1. HfTiSi4 [C2/m]: HISS average DOS within approximately ±0.2 eV of the Fermi level 0.311 states/eV per atom
2. CdLaAg2 [R-3m]: r2SCAN crystal density 8.151 g/cm^3, nearest-neighbor distance averaged over all atoms 2.970 Å, unit cell dimension a 4.880 Å
3. ZnGa2SeS3 [Cm]: r2SCAN+D4 computed bandgap 2.2 eV
4. Ag2HgGeS2Te2 [Fmm2]: HSE12+SOC volume 28 Å³ per atom
5. CsAgZnSe2 [I-4m2]: r2SCAN volume 27 Å³ per atom
6. Cs2AgTlCl6 [Fm-3m]: PBEsol maximum zone-centre vibrational frequency of the computational cell 227.5 cm-1
7. TaNbW2C2 [P3m1]: LDA+SOC (remark: doubtful: it includes the strain energy of another functional's geometry) E_form -0.3 eV per atom
8. CoSn2 [I4/mcm], +2.4% uniaxial strain along [100], other dimensions held: PBEsol average DOS within approximately ±0.2 eV of the Fermi level 0.494 states/eV per atom, strain energy Es 6.882 meV per atom, uniaxial stress (tension positive) 5.062 GPa
9. B5N2As3 [R3m], at 3 GPa: HSE06 volume 10 Å³ per atom
10. bismuth antimonate [Cm]: r2SCAN lowest Γ-point phonon frequency excluding acoustic modes (imaginary reported as negative) 103.6 cm-1, mean clamped-ion dielectric constant 4.420, n_avg (long-wavelength limit, mean over directions) 2.103
11. PbCdSn2Te4 [P2/m], [001] axis strained uniaxially by -2.4%: BEEF-vdW volume 33 Å³ per atom
12. KHfTe2 [R3m]: r2SCAN unit cell dimension a 4.135 Å, cell parameter along the c axis 25.26 Å, crystal density 6.298 g/cm^3, nearest-neighbor distance averaged over all atoms 3.054 Å, mean bond length at the Hf site for 6-fold coordination 2.926 Å